First-principles data

chalcopyrite InGaSb2, (110) face, 13.4 Å thick
functional: PET-MAD-S 1.6+D3(BJ) (machine-learned potential)
E_surf: 0.6 J/m²